Calculated properties

Hf2ZrS6 (R-3), sheet, 2 layers / PBE+D3(BJ) / average nearest-neighbor distance: 2.541 Å / z_max − z_min of the atomic positions: 8.690 Å / average interlayer spacing: 5.775 Å
NbS2(100) surface (P42/mnm, tetragonal), 12.0 Å film / PBEsol / average nearest-neighbor distance: 2.367 Å / film thickness t from the outermost nuclear positions: 11.67 Å / separation of the closest pair of atoms: 2.303 Å
MnCoPtNi (Pmm2), (110) surface, 8.5 Å film / PBEsol / average nearest-neighbor distance: 2.462 Å / film thickness t from the outermost nuclear positions: 6.674 Å / separation of the closest pair of atoms: 2.424 Å
W6C5(110) surface (C2/m, monoclinic), 4.4 Å film / r2SCAN / average nearest-neighbor distance: 2.016 Å / film thickness t from the outermost nuclear positions: 3.165 Å / separation of the closest pair of atoms: 1.974 Å
TiSnS4 (P2/m, monoclinic), sheet, 1 layer / PBE+D3(BJ) / average nearest-neighbor distance: 2.473 Å / z_max − z_min of the atomic positions: 2.921 Å / lattice parameter a: 3.518 Å / b lattice parameter: 6.230 Å
AuSn, (10-10) film, about 12 Å thick, with Ag for the outermost Sn / PBE / average nearest-neighbor distance: 2.802 Å / z_max − z_min of the atomic positions: 9.026 Å / dNN between a substituted site and the rest of the film: 2.755 Å
Ti2Ag(110) surface (I4/mmm, tetragonal), 10.4 Å film / PBE / average nearest-neighbor distance: 2.781 Å / film thickness t from the outermost nuclear positions: 8.240 Å / separation of the closest pair of atoms: 2.716 Å
SiO2, (001) film, about 9 Å thick, with Te for the outermost O / PBE / average nearest-neighbor distance: 1.728 Å / z_max − z_min of the atomic positions: 10.21 Å / dNN between a substituted site and the rest of the film: 2.316 Å
alpha-MoB2 (P6/mmm), (11-20) surface, 10.6 Å film / r2SCAN / average nearest-neighbor distance: 1.942 Å / film thickness t from the outermost nuclear positions: 9.187 Å / separation of the closest pair of atoms: 1.684 Å
hafnon (HfSiO4), (110) facet, 11.7 Å film / PBE / average nearest-neighbor distance: 1.726 Å / film thickness t from the outermost nuclear positions: 11.28 Å / separation of the closest pair of atoms: 1.629 Å
Ca2N, (11-20) film, about 9 Å thick, with Ba for the outermost Ca / PBE / average nearest-neighbor distance: 2.369 Å / z_max − z_min of the atomic positions: 7.868 Å / dNN between a substituted site and the rest of the film: 2.404 Å
antiferrodistortive SrTiO3(100) surface, 11.0 Å film / PBEsol / average nearest-neighbor distance: 1.986 Å / film thickness t from the outermost nuclear positions: 10.27 Å / separation of the closest pair of atoms: 1.756 Å
Al2PAs (P3m1), (11-20) surface, 6.0 Å film / PBE / average nearest-neighbor distance: 2.378 Å / film thickness t from the outermost nuclear positions: 4.498 Å / separation of the closest pair of atoms: 2.324 Å
CoNi(110) surface (P4/mmm, tetragonal), 3.5 Å film / PBEsol / average nearest-neighbor distance: 2.346 Å / film thickness t from the outermost nuclear positions: 1.649 Å / separation of the closest pair of atoms: 2.322 Å
FeCoNi2B2(110) surface (Fmm2, orthorhombic), 7.2 Å film / PBEsol / average nearest-neighbor distance: 2.018 Å / film thickness t from the outermost nuclear positions: 6.303 Å / separation of the closest pair of atoms: 1.943 Å
TaNbC2(11-20) surface (P-6m2, hexagonal), 3.7 Å film / PBE / average nearest-neighbor distance: 2.063 Å / film thickness t from the outermost nuclear positions: 2.904 Å / separation of the closest pair of atoms: 2.008 Å